First-principles data

r2SCAN+U run on CoFeSc2GaO7 (P63mc) finished: gain of a non-collinear order over the lowest collinear one = 5.7 meV per magnetic atom, gain of a non-collinear order with the crystal held = 11.7 meV per magnetic atom, gain of a non-coplanar order over the lowest flat or collinear one = 0.0 meV per magnetic atom, gain of the lowest order found, collinear or not, over the try's own = 10.5 meV per magnetic atom, angle between the nearest spins that lie on no one line = 120 °, net moment per magnetic atom with spins free to turn = 0.00 μB
r2SCAN+rVV10 run on monoclinic CuFe2SnC2O4F12 (C2/c, monoclinic) finished: gain of a non-collinear order over the lowest collinear one = 7.9 meV per magnetic atom, gain of a non-collinear order with the crystal held = 7.1 meV per magnetic atom, gain of a non-coplanar order over the lowest flat or collinear one = 0.0 meV per magnetic atom, gain of the lowest order found, collinear or not, over the try's own = 7.9 meV per magnetic atom, angle between the nearest spins that lie on no one line = 122 °, net moment per magnetic atom with spins free to turn = 1.22 μB
r²SCAN run on orthorhombic iron vanadium oxide FeVO3 (Pna2_1, orthorhombic) finished: gain of a non-collinear order over the lowest collinear one = 0.0 meV per magnetic atom, gain of a non-collinear order with the crystal held = 0.0 meV per magnetic atom, gain of a non-coplanar order over the lowest flat or collinear one = 0.0 meV per magnetic atom, gain of the lowest order found, collinear or not, over the try's own = 0.0 meV per magnetic atom, net moment per magnetic atom with spins free to turn = 0.00 μB, magnetisation with spins free to turn = 0.00 T
r²SCAN run on hexagonal Mn3Ge (P6_3/mmc, hexagonal) finished: gain of a non-collinear order over the lowest collinear one = 113.2 meV per magnetic atom, gain of a non-collinear order with the crystal held = 117.4 meV per magnetic atom, gain of a non-coplanar order over the lowest flat or collinear one = 0.0 meV per magnetic atom, gain of the lowest order found, collinear or not, over the try's own = 113.2 meV per magnetic atom, angle between the nearest spins that lie on no one line = 120 °, net moment per magnetic atom with spins free to turn = 0.00 μB
r²SCAN run on tetragonal manganese iron germanide Mn2FeGe (P4/mmm, tetragonal) finished: gain of a non-collinear order over the lowest collinear one = 36.7 meV per magnetic atom, gain of a non-collinear order with the crystal held = 46.0 meV per magnetic atom, gain of a non-coplanar order over the lowest flat or collinear one = 0.0 meV per magnetic atom, gain of the lowest order found, collinear or not, over the try's own = 36.7 meV per magnetic atom, angle between the nearest spins that lie on no one line = 69 °, net moment per magnetic atom with spins free to turn = 1.59 μB
r²SCAN run on MgFeCuAs2 (P3m1) finished: gain of a non-collinear order over the lowest collinear one = 9.1 meV per magnetic atom, gain of a non-collinear order with the crystal held = 17.9 meV per magnetic atom, gain of a non-coplanar order over the lowest flat or collinear one = 0.0 meV per magnetic atom, gain of the lowest order found, collinear or not, over the try's own = 9.1 meV per magnetic atom, angle between the nearest spins that lie on no one line = 120 °, net moment per magnetic atom with spins free to turn = 0.00 μB
r²SCAN run on trigonal barium manganese sulfide BaMn3S4 (P3_121, trigonal) finished: gain of a non-collinear order over the lowest collinear one = 11.5 meV per magnetic atom, gain of a non-collinear order with the crystal held = 12.5 meV per magnetic atom, gain of a non-coplanar order over the lowest flat or collinear one = 0.0 meV per magnetic atom, gain of the lowest order found, collinear or not, over the try's own = 12.4 meV per magnetic atom, angle between the nearest spins that lie on no one line = 115 °, net moment per magnetic atom with spins free to turn = 0.28 μB
LDA run on orthorhombic intermetallic Mn3Zn (Cmcm, orthorhombic) finished: gain of a non-collinear order over the lowest collinear one = 18.1 meV per magnetic atom, gain of a non-collinear order with the crystal held = 29.2 meV per magnetic atom, gain of a non-coplanar order over the lowest flat or collinear one = 0.0 meV per magnetic atom, gain of the lowest order found, collinear or not, over the try's own = 18.1 meV per magnetic atom, angle between the nearest spins that lie on no one line = 120 °, net moment per magnetic atom with spins free to turn = 0.00 μB
r2SCAN+U run on cubic iron chromium oxide Fe3CrO6 (Ia-3, cubic) finished: gain of a non-collinear order over the lowest collinear one = 4.9 meV per magnetic atom, gain of a non-collinear order with the crystal held = 6.8 meV per magnetic atom, gain of a non-coplanar order over the lowest flat or collinear one = 1.6 meV per magnetic atom, gain of the lowest order found, collinear or not, over the try's own = 4.9 meV per magnetic atom, angle between the nearest spins that lie on no one line = 144 °, net moment per magnetic atom with spins free to turn = 0.00 μB
r²SCAN run on YCo2NiZn2 (Cmmm) finished: gain of a non-collinear order over the lowest collinear one = 0.0 meV per magnetic atom, gain of a non-collinear order with the crystal held = 0.0 meV per magnetic atom, gain of a non-coplanar order over the lowest flat or collinear one = 0.0 meV per magnetic atom, gain of the lowest order found, collinear or not, over the try's own = 0.0 meV per magnetic atom, net moment per magnetic atom with spins free to turn = 0.00 μB, magnetisation with spins free to turn = 0.00 T
r2SCAN+U run on Cu3FeO3 (Pca21) finished: gain of a non-collinear order over the lowest collinear one = 9.0 meV per magnetic atom, gain of a non-collinear order with the crystal held = 3.9 meV per magnetic atom, gain of the lowest order found, collinear or not, over the try's own = 9.0 meV per magnetic atom, lead of the lowest order, collinear or not, over parallel spins = 169 meV per magnetic atom
r²SCAN run on orthorhombic manganese iron sulfide Mn5Fe2S8 (Aea2, orthorhombic) finished: gain of a non-collinear order over the lowest collinear one = 2.1 meV per magnetic atom, gain of a non-collinear order with the crystal held = 1.8 meV per magnetic atom, gain of a non-coplanar order over the lowest flat or collinear one = 0.0 meV per magnetic atom, gain of the lowest order found, collinear or not, over the try's own = 2.1 meV per magnetic atom, lead of the lowest order, collinear or not, over parallel spins = 344 meV per magnetic atom
r2SCAN+U run on monoclinic Cu10Fe2Sc11ZrO25N (Pm, monoclinic) finished: gain of a non-collinear order over the lowest collinear one = 0.0 meV per magnetic atom, gain of a non-collinear order with the crystal held = 0.0 meV per magnetic atom, gain of a non-coplanar order over the lowest flat or collinear one = 0.0 meV per magnetic atom, gain of the lowest order found, collinear or not, over the try's own = 0.0 meV per magnetic atom, net moment per magnetic atom with spins free to turn = 0.00 μB, magnetisation with spins free to turn = 0.00 T
r2SCAN+rVV10 run on K4NaBi11Fe12O38 (I-4m2) finished: gain of a non-collinear order over the lowest collinear one = 7.8 meV per magnetic atom, gain of a non-collinear order with the crystal held = 6.0 meV per magnetic atom, gain of a non-coplanar order over the lowest flat or collinear one = 0.8 meV per magnetic atom, gain of the lowest order found, collinear or not, over the try's own = 7.8 meV per magnetic atom, angle between the nearest spins that lie on no one line = 129 °, net moment per magnetic atom with spins free to turn = 0.00 μB
r2SCAN+U run on Fe3ScO6 (P21) finished: gain of a non-collinear order over the lowest collinear one = 7.4 meV per magnetic atom, gain of a non-collinear order with the crystal held = 4.9 meV per magnetic atom, gain of a non-coplanar order over the lowest flat or collinear one = 0.0 meV per magnetic atom, gain of the lowest order found, collinear or not, over the try's own = 7.4 meV per magnetic atom, angle between the nearest spins that lie on no one line = 118 °, net moment per magnetic atom with spins free to turn = 0.43 μB
r²SCAN run on tetragonal magnesium manganese gallium germanide MgMn2GaGe2 (P4mm, tetragonal) finished: gain of a non-collinear order over the lowest collinear one = 35.0 meV per magnetic atom, gain of a non-collinear order with the crystal held = 25.8 meV per magnetic atom, gain of a non-coplanar order over the lowest flat or collinear one = 0.0 meV per magnetic atom, gain of the lowest order found, collinear or not, over the try's own = 35.0 meV per magnetic atom, lead of the lowest order, collinear or not, over parallel spins = 72 meV per magnetic atom
r2SCAN+U run on MnFe6In3GaTiO18 (Pnn2) finished: gain of a non-collinear order over the lowest collinear one = 10.2 meV per magnetic atom, gain of a non-collinear order with the crystal held = 8.2 meV per magnetic atom, gain of a non-coplanar order over the lowest flat or collinear one = 0.0 meV per magnetic atom, gain of the lowest order found, collinear or not, over the try's own = 10.2 meV per magnetic atom, angle between the nearest spins that lie on no one line = 119 °, net moment per magnetic atom with spins free to turn = 0.51 μB
r2SCAN+U run on tetragonal copper iron oxide CuFeO2 (I4_1cd, tetragonal) finished: gain of a non-collinear order over the lowest collinear one = 0.0 meV per magnetic atom, gain of a non-collinear order with the crystal held = 0.0 meV per magnetic atom, gain of a non-coplanar order over the lowest flat or collinear one = 0.0 meV per magnetic atom, gain of the lowest order found, collinear or not, over the try's own = 0.0 meV per magnetic atom, net moment per magnetic atom with spins free to turn = 0.00 μB, magnetisation with spins free to turn = 0.00 T
r²SCAN run on tetragonal intermetallic Mn2CuGa (P4/mmm, tetragonal) finished: gain of a non-collinear order over the lowest collinear one = 0.0 meV per magnetic atom, gain of a non-collinear order with the crystal held = 0.0 meV per magnetic atom, gain of a non-coplanar order over the lowest flat or collinear one = 0.0 meV per magnetic atom, gain of the lowest order found, collinear or not, over the try's own = 0.0 meV per magnetic atom, net moment per magnetic atom with spins free to turn = 0.00 μB, magnetisation with spins free to turn = 0.00 T
r²SCAN run on trigonal magnesium iron aluminum telluride MgFeAlTe4 (P3m1, trigonal) finished: gain of a non-collinear order over the lowest collinear one = 19.9 meV per magnetic atom, gain of a non-collinear order with the crystal held = 24.9 meV per magnetic atom, gain of a non-coplanar order over the lowest flat or collinear one = 0.0 meV per magnetic atom, gain of the lowest order found, collinear or not, over the try's own = 19.9 meV per magnetic atom, angle between the nearest spins that lie on no one line = 120 °, net moment per magnetic atom with spins free to turn = 0.00 μB
r²SCAN run on tetragonal Tb13Cr3Ge2Te12 (P4mm, tetragonal) finished: gain of a non-collinear order over the lowest collinear one = 0.0 meV per magnetic atom, gain of a non-collinear order with the crystal held = 0.0 meV per magnetic atom, gain of a non-coplanar order over the lowest flat or collinear one = 0.0 meV per magnetic atom, gain of the lowest order found, collinear or not, over the try's own = 0.0 meV per magnetic atom
r2SCAN+U run on cubic rubidium iron oxide RbFe3O5 (Fm-3, cubic) finished: gain of a non-collinear order over the lowest collinear one = 7.8 meV per magnetic atom, gain of a non-collinear order with the crystal held = 9.5 meV per magnetic atom, gain of a non-coplanar order over the lowest flat or collinear one = 2.3 meV per magnetic atom, gain of the lowest order found, collinear or not, over the try's own = 7.9 meV per magnetic atom, angle between the nearest spins that lie on no one line = 146 °, net moment per magnetic atom with spins free to turn = 0.00 μB
r²SCAN run on tetragonal magnesium manganese germanide MgMnGe (P4/nmm, tetragonal) finished: gain of a non-collinear order over the lowest collinear one = 23.8 meV per magnetic atom, gain of a non-collinear order with the crystal held = 19.3 meV per magnetic atom, gain of a non-coplanar order over the lowest flat or collinear one = 0.0 meV per magnetic atom, gain of the lowest order found, collinear or not, over the try's own = 23.8 meV per magnetic atom, angle between the nearest spins that lie on no one line = 119 °, net moment per magnetic atom with spins free to turn = 1.74 μB
r²SCAN run on tetragonal manganese nickel germanide Mn2NiGe (I-4m2, tetragonal) finished: gain of a non-collinear order over the lowest collinear one = 38.9 meV per magnetic atom, gain of a non-collinear order with the crystal held = 36.4 meV per magnetic atom, gain of a non-coplanar order over the lowest flat or collinear one = 0.0 meV per magnetic atom, gain of the lowest order found, collinear or not, over the try's own = 38.9 meV per magnetic atom, angle between the nearest spins that lie on no one line = 135 °, net moment per magnetic atom with spins free to turn = 0.00 μB
r²SCAN run on tetragonal manganese gallium germanide Mn2GaGe (I4mm, tetragonal) finished: gain of a non-collinear order over the lowest collinear one = 53.3 meV per magnetic atom, gain of a non-collinear order with the crystal held = 35.7 meV per magnetic atom, gain of a non-coplanar order over the lowest flat or collinear one = 0.0 meV per magnetic atom, gain of the lowest order found, collinear or not, over the try's own = 53.3 meV per magnetic atom, angle between the nearest spins that lie on no one line = 112 °, net moment per magnetic atom with spins free to turn = 0.00 μB
r2SCAN+U run on rhombohedral YCu3CrTc3O12 (R-3, rhombohedral) finished: gain of a non-collinear order over the lowest collinear one = 11.7 meV per magnetic atom, gain of a non-collinear order with the crystal held = 8.2 meV per magnetic atom, gain of a non-coplanar order over the lowest flat or collinear one = 0.0 meV per magnetic atom, gain of the lowest order found, collinear or not, over the try's own = 11.7 meV per magnetic atom, angle between the nearest spins that lie on no one line = 125 °, net moment per magnetic atom with spins free to turn = 0.49 μB
r2SCAN+U+rVV10 run on Fe9(OH)27·5H2O (P1) finished: gain of a non-collinear order over the lowest collinear one = 8.2 meV per magnetic atom, gain of a non-collinear order with the crystal held = 7.6 meV per magnetic atom, gain of a non-coplanar order over the lowest flat or collinear one = 0.0 meV per magnetic atom, gain of the lowest order found, collinear or not, over the try's own = 8.2 meV per magnetic atom, angle between the nearest spins that lie on no one line = 132 °, net moment per magnetic atom with spins free to turn = 0.00 μB
r²SCAN run on MnNiAl (I4mm) finished: gain of a non-collinear order over the lowest collinear one = 16.7 meV per magnetic atom, gain of a non-collinear order with the crystal held = 14.8 meV per magnetic atom, gain of a non-coplanar order over the lowest flat or collinear one = 0.0 meV per magnetic atom, gain of the lowest order found, collinear or not, over the try's own = 16.7 meV per magnetic atom, angle between the nearest spins that lie on no one line = 75 °, net moment per magnetic atom with spins free to turn = 0.00 μB
r²SCAN run on cubic KSr3AlTiRu2O12 (Fd-3m, cubic) finished: gain of a non-collinear order over the lowest collinear one = 0.0 meV per magnetic atom, gain of a non-collinear order with the crystal held = 0.0 meV per magnetic atom, gain of a non-coplanar order over the lowest flat or collinear one = 0.0 meV per magnetic atom, gain of the lowest order found, collinear or not, over the try's own = 6.4 meV per magnetic atom, net moment per magnetic atom with spins free to turn = 0.00 μB, magnetisation with spins free to turn = 0.00 T
r²SCAN run on rhombohedral manganese phosphide Mn3P2 (R32, rhombohedral) finished: gain of a non-collinear order over the lowest collinear one = 3.4 meV per magnetic atom, gain of a non-collinear order with the crystal held = 7.6 meV per magnetic atom, gain of a non-coplanar order over the lowest flat or collinear one = 0.0 meV per magnetic atom, gain of the lowest order found, collinear or not, over the try's own = 7.5 meV per magnetic atom, angle between the nearest spins that lie on no one line = 120 °, net moment per magnetic atom with spins free to turn = 0.00 μB
r2SCAN+U run on hexagonal Cu15Fe3Sc16Ti2O37N2 (P-62m, hexagonal) finished: gain of a non-collinear order over the lowest collinear one = 32.8 meV per magnetic atom, gain of a non-collinear order with the crystal held = 39.9 meV per magnetic atom, gain of a non-coplanar order over the lowest flat or collinear one = 0.0 meV per magnetic atom, gain of the lowest order found, collinear or not, over the try's own = 32.8 meV per magnetic atom, angle between the nearest spins that lie on no one line = 120 °, net moment per magnetic atom with spins free to turn = 0.00 μB
r2SCAN+U+rVV10 run on Fe3TeI4 (P213) finished: gain of a non-collinear order over the lowest collinear one = 2.3 meV per magnetic atom, gain of a non-collinear order with the crystal held = 1.8 meV per magnetic atom, gain of the lowest order found, collinear or not, over the try's own = 2.3 meV per magnetic atom, lead of the lowest order, collinear or not, over parallel spins = 38 meV per magnetic atom